Task: estimate the r2SCAN (CP2K, relaxed) result for Si diffusion at the SiO2/Si(001) interface via the O–Si⁴⁺–O path (model A, hop around site 1, ∠Si–O–Si = 118° and 132°).
Answer: formation energy relative to the atom in crystalline Si 4.69 eV and energy change in the hop -0.953 eV

Task: estimate the HSE06 (VASP, on a learned potential's structure) result for the O–Si⁴⁺–O hop of C around site 5 (∠Si–O–Si = 119° and 156°) in model A of a-SiO2.
Answer: formation energy relative to the atom in crystalline Si 4.42 eV and energy change in the hop 0.403 eV

Task: estimate the PET-MAD (a learned potential) result for the Ge jump along Si(0)–C–O with C in place of Si(II) at the SiO2/Si(001) interface (model B, entry 12, d(Si–Si) = 2.34 Å, θ(Si–O–Si) = 138°, strain ε = +4.0%).
Answer: formation energy relative to the atom in crystalline Si 2.86 eV and energy change in the hop -2.88 eV

Q: What does PET-MAD (a learned potential) give for As hopping along Sn(for Si¹⁺)-Si¹⁺-O at a Si(110)/SiO2 interface, model A (entry 29: Si-Si 2.38 Å, Si-O-Si 143°) at -1.2% strain?
A: The formation energy relative to the atom in crystalline Si is 2.72 eV and the energy change in the hop is 1.10 eV.

Q: What does HSE06 give for As hopping along Si²⁺-O-Si⁴⁺ at a thick Si(001)/SiO2 interface, model F (across 25: Si-O-Si 159°)?
A: The formation energy relative to the atom in crystalline Si is 3.43 eV, the energy change in the hop is 0.0129 eV and the migration barrier is 0.429 eV.

Task: estimate the PET-MAD (a learned potential) result for S jumping along the 157° Si(II)–O–Si(III) linkage (no. 26) in Si(001)/SiO2 interface model A.
Answer: formation energy relative to the atom in crystalline Si 2.54 eV and energy change in the hop 0.677 eV

Q: What does PET-MAD (a learned potential) give for Al diffusion along the Si³⁺-Si³⁺-O path at the Si(001)/SiO2 interface (model B, entry 2, Si-Si bond length 2.26 Å, Si-O-Si bond angle 125°)?
A: The formation energy relative to the atom in crystalline Si is 1.46 eV and the energy change in the hop is -0.671 eV.

Q: What does PET-MAD (a learned potential) give for Ge migration along the O–Si⁴⁺–O path in a-SiO2 containing an oxygen vacancy under +4.0% strain (around site 136, Si–O–Si angles 166° and 150°)?
A: The formation energy relative to the atom in crystalline Si is 1.98 eV and the energy change in the hop is 2.40 eV.